DFT results

[r2SCAN+rVV10] Cs3NaCe3Te8 in No. 166: calculated direct band gap = 0.50 eV, calculated electronic band gap Eg with SOC included = 0.36 eV
[GW (G0W0@r2SCAN)] Sr(OH)2·H2O in No. 26: calculated direct band gap = 7.95 eV, renormalisation factor Z at the valence-band maximum = 0.80, quasiparticle weight at the conduction band minimum = 0.87, calculated electronic band gap Eg with SOC included = 7.91 eV, calculated spin-orbit-corrected direct band-gap energy = 7.94 eV
[hybrid DFT (HSE06)] BaCmF5 in No. 15: calculated direct band gap = 7.24 eV, calculated electronic band gap Eg with SOC included = 6.37 eV
[r2SCAN+rVV10] C17H14NOP in P-1: calculated direct band gap = 2.91 eV
[hybrid DFT (HSE06)] NaNb2PS10 in No. 15: calculated direct band gap = 2.54 eV, calculated electronic band gap Eg with SOC included = 2.53 eV
[hybrid DFT (HSE06)] NaBa2LaF8 in No. 119: calculated direct band gap = 8.85 eV, calculated electronic band gap Eg with SOC included = 8.73 eV
[hybrid DFT (HSE06)] RbAuSe2 in No. 127: calculated direct band gap = 2.12 eV, calculated electronic band gap Eg with SOC included = 1.77 eV, calculated spin-orbit-corrected direct band-gap energy = 2.09 eV
[hybrid DFT (HSE06)] WFeGe in No. 216: calculated direct band gap = 1.79 eV, calculated electronic band gap Eg with SOC included = 0.81 eV, calculated spin-orbit-corrected direct band-gap energy = 1.61 eV